Simulation summary

According to phonons alone in r2SCAN, at 300 K, LiTi3Al4 (P4/mmm) has a mean free path of conduction electrons at 300 K with the r2SCAN meta-GGA of 5.8 nm.
According to phonons alone in r2SCAN, at 300 K, hexagonal TiBeGe (P63/mmc, no. 194) has a mean free path of conduction electrons at 300 K with the r2SCAN meta-GGA of 15.3 nm.
According to phonons alone in r2SCAN, at 300 K, hexagonal La2Ir2Br (P-6m2, no. 187) has a mean free path of conduction electrons at 300 K with the r2SCAN meta-GGA of 2.6 nm.
According to phonons alone in r2SCAN, at 300 K, rhombohedral Ti2B2C (R-3m, no. 166) has a mean free path of conduction electrons at 300 K with the r2SCAN meta-GGA of 39.9 nm.
At the phonons alone in r2SCAN, at 300 K level, trigonal Li15SnSb2 (P-3m1, no. 164) shows a mean free path of conduction electrons at 300 K with the r2SCAN meta-GGA of 13.0 nm.
According to phonons alone in r2SCAN, at 300 K, orthorhombic LaNi2Al5 (Immm, no. 71) has a mean free path of conduction electrons at 300 K with the r2SCAN meta-GGA of 15.0 nm.
According to phonons alone in r2SCAN, at 300 K, cubic Au3Cd (Pm-3m, no. 221) has a mean free path of conduction electrons at 300 K with the r2SCAN meta-GGA of 14.2 nm.
According to phonons alone in r2SCAN, at 300 K, trigonal ScBe4P4 (P-3m1, no. 164) has a mean free path of conduction electrons at 300 K with the r2SCAN meta-GGA of 10.5 nm.
According to phonons alone in r2SCAN, at 300 K, Th4Si3As (Pm-3m) has a mean free path of conduction electrons at 300 K with the r2SCAN meta-GGA of 9.2 nm.
At the phonons alone in r2SCAN, at 300 K level, tetragonal Y2RhH2 (I4/mmm, no. 139) shows a mean free path of conduction electrons at 300 K with the r2SCAN meta-GGA of 14.1 nm.
According to phonons alone in r2SCAN, at 300 K, cubic LiRhAl2 (Fm-3m, no. 225) has a mean free path of conduction electrons at 300 K with the r2SCAN meta-GGA of 10.4 nm.
According to phonons alone in r2SCAN, at 300 K, Lu2RhPd (Fm-3m) has a mean free path of conduction electrons at 300 K with the r2SCAN meta-GGA of 16.6 nm.
According to phonons alone in r2SCAN, at 300 K, orthorhombic NaLiAu (Fmmm, no. 69) has a mean free path of conduction electrons at 300 K with the r2SCAN meta-GGA of 21.6 nm.
At the phonons alone in r2SCAN, at 300 K level, Ta2TcMn (Fm-3m) shows a mean free path of conduction electrons at 300 K with the r2SCAN meta-GGA of 37.7 nm.
According to phonons alone in r2SCAN, at 300 K, tetragonal RbPt4Si3 (P4/mmm, no. 123) has a mean free path of conduction electrons at 300 K with the r2SCAN meta-GGA of 10.9 nm.
At the phonons alone in r2SCAN, at 300 K level, LaCoSi3 (I4mm) shows a mean free path of conduction electrons at 300 K with the r2SCAN meta-GGA of 7.0 nm.
At the phonons alone in r2SCAN, at 300 K level, PrPd2Si2 (I4/mmm) shows a mean free path of conduction electrons at 300 K with the r2SCAN meta-GGA of 8.9 nm.
According to phonons alone in r2SCAN, at 300 K, L12 YbAl3 has a mean free path of conduction electrons at 300 K with the r2SCAN meta-GGA of 17.6 nm.
At the phonons alone in r2SCAN, at 300 K level, trigonal HfBCl (P-3m1, no. 164) shows a mean free path of conduction electrons at 300 K with the r2SCAN meta-GGA of 10.8 nm.
At the phonons alone in r2SCAN, at 300 K level, trigonal Nb2C (P-3m1, no. 164) shows a mean free path of conduction electrons at 300 K with the r2SCAN meta-GGA of 13.0 nm.
At the phonons alone in r2SCAN, at 300 K level, tetragonal Nb3Re (P4/mmm, no. 123) shows a mean free path of conduction electrons at 300 K with the r2SCAN meta-GGA of 12.5 nm.
According to phonons alone in r2SCAN, at 300 K, tetragonal Na2PtH2 (I4/mmm, no. 139) has a mean free path of conduction electrons at 300 K with the r2SCAN meta-GGA of 40.5 nm.
At the phonons alone in r2SCAN, at 300 K level, rhombohedral Zr2CTe2 (R-3m, no. 166) shows a mean free path of conduction electrons at 300 K with the r2SCAN meta-GGA of 2.0 nm.
According to phonons alone in r2SCAN, at 300 K, orthorhombic SrCu (Cmcm, no. 63) has a mean free path of conduction electrons at 300 K with the r2SCAN meta-GGA of 12.2 nm.
According to phonons alone in r2SCAN, at 300 K, trigonal LaNiAsH (P3m1, no. 156) has a mean free path of conduction electrons at 300 K with the r2SCAN meta-GGA of 7.7 nm.
At the phonons alone in r2SCAN, at 300 K level, UZr2C3 (Immm) shows a mean free path of conduction electrons at 300 K with the r2SCAN meta-GGA of 8.3 nm.
According to phonons alone in r2SCAN, at 300 K, cubic Cu2TiGa (Fm-3m, no. 225) has a mean free path of conduction electrons at 300 K with the r2SCAN meta-GGA of 6.5 nm.
According to phonons alone in r2SCAN, at 300 K, cubic CoIrP (F-43m, no. 216) has a mean free path of conduction electrons at 300 K with the r2SCAN meta-GGA of 18.8 nm.
At the phonons alone in r2SCAN, at 300 K level, tetragonal Ni3Be2Zn (P4/mmm, no. 123) shows a mean free path of conduction electrons at 300 K with the r2SCAN meta-GGA of 24.8 nm.
At the phonons alone in r2SCAN, at 300 K level, NiH (P63/mmc) shows a mean free path of conduction electrons at 300 K with the r2SCAN meta-GGA of 13.3 nm.
According to phonons alone in r2SCAN, at 300 K, tetragonal ScZrN2 (P4/mmm, no. 123) has a mean free path of conduction electrons at 300 K with the r2SCAN meta-GGA of 10.7 nm.
According to phonons alone in r2SCAN, at 300 K, tetragonal CaNiPdP2 (I-4m2, no. 119) has a mean free path of conduction electrons at 300 K with the r2SCAN meta-GGA of 7.1 nm.